Crystal; Functional; Energy from the start [eV]
Si: the Si(001) surface with 2 N and 2 H added, structure 8ad2dd; PBEsol; -1.90
HfO2: monoclinic HfO2 with 1 Ti added, and 1 Hf and 1 O removed, structure 2f652e; PBEsol; -0.22
GaN: GaN with 1 F, 1 N and 1 Si added, and 1 Ga removed, structure 79db79; PBEsol; -0.58
SiC: 4H-SiC with 1 O added, and 2 C and 1 Si removed, in charge state +2, structure ad2e36; r²SCAN; -3.58
MoS2: monolayer MoS2 with 3 O and 1 Si added, structure 1fcccb; PBEsol; -0.53
In2O3: In2O3 with 1 N and 2 Sn added, and 2 In removed, in charge state +1, structure 8936e6; PBEsol; -0.14
MgO: MgO with 2 B, 1 C and 1 O added, and 2 Mg removed, in charge state +1, structure c9e0cf; PBEsol; -3.50
SiO2: α-quartz with 1 O and 1 H added, in charge state +1, structure efa61e; PBEsol; -0.09
ZrO2: monoclinic ZrO2 with 1 N, 1 Ti and 1 H added, and 1 Zr removed, in charge state −2, structure c2516b; PBEsol; -2.70